Q: What does PET-MAD-S 1.6 (machine-learned potential) give for the (001) surface of Sc3Au2Ga4 (space group C2/m) (21.9 Å film)?
A: The E_surf is 1.3 J/m².

Task: estimate the DFT (PBEsol) result for the (112̄0) surface of O₆Pb₃Sn (space group R3̄) (11.9-Å-thick slab) (remark: doubtful: this method may have relaxed the cell to another structure than the given one).
Answer: E_surf 0.8 J/m²

Q: What does r2SCAN+SOC give for the (001) surface of AgF₄Pd (space group P2₁/c) (11.2-Å-thick slab) (remark: doubtful: it includes the strain energy of another functional's geometry)?
A: The E_surf is 0.4 J/m².

Q: What does TM give for the (001) surface of Ti3MoRh (space group Cmcm) (8.8 Å film) (remark: doubtful: it includes the strain energy of another functional's geometry)?
A: The E_surf is 2.5 J/m².

Q: What does optB86b-vdW give for the (001) surface of wolframite-type indium niobate (7.7-Å-thick slab) (remark: doubtful: it includes the strain energy of another functional's geometry)?
A: The E_surf is 1.5 J/m².

Task: estimate the hybrid DFT (HSE06) result for the (100) surface of BiTe₃Y₄ (space group I4/mmm) (12.2-Å-thick slab) (remark: doubtful: it includes the strain energy of another functional's geometry).
Answer: E_surf 0.4 J/m²

Q: What does r2SCAN+SOC give for the (110) surface of Ga₅Zr₃ (space group Cmcm) (11.0-Å-thick slab) (remark: doubtful: it includes the strain energy of another functional's geometry)?
A: The E_surf is 1.7 J/m².

Q: What does hybrid DFT (HSE06) give for the (101̄0) surface of AuCuNi₂Sn₄ (space group P3̄m1) (7.0-Å-thick slab) (remark: doubtful: it includes the strain energy of another functional's geometry)?
A: The E_surf is 1.0 J/m².

Task: estimate the HSE12s result for the (100) surface of InPO4 (space group I-4) (5.2 Å film) (remark: doubtful: it includes the strain energy of another functional's geometry).
Answer: E_surf 0.4 J/m²

Task: estimate the r2SCAN+SOC result for the (100) surface of Cl₂Rb (space group I4/mmm) (4.5-Å-thick slab) (remark: doubtful: it includes the strain energy of another functional's geometry).
Answer: E_surf 0.2 J/m²

Task: estimate the PET-OMat-S (machine-learned potential) result for the (101) surface of CoCuSn₄ (space group P4/mmm) (10.8-Å-thick slab).
Answer: E_surf 0.5 J/m²

Task: estimate the DFT (r2SCAN) result for the (101̄0) surface of AlAuS₂ (space group R3̄m) (10.2-Å-thick slab).
Answer: E_surf 1.1 J/m²

Q: What does BEEF-vdW give for the (101) surface of Ag3Te2 (space group P-421m) (8.3 Å film) (remark: doubtful: it includes the strain energy of another functional's geometry)?
A: The E_surf is 0.2 J/m².

Q: What does DFT (r2SCAN) give for the (100) surface of BaGeInPd₂ (space group P4/nmm) (4.5-Å-thick slab)?
A: The E_surf is 0.7 J/m².

Task: estimate the hybrid DFT (HSE06) result for the (100) surface of Al₂MoO₆ (space group P4₂/mnm) (4.5-Å-thick slab).
Answer: E_surf 1.0 J/m²

Task: estimate the optPBE-vdW result for the (110) surface of CaScSe₂ (space group P4/mmm) (11.2-Å-thick slab) (remark: doubtful: it includes the strain energy of another functional's geometry).
Answer: E_surf 0.5 J/m²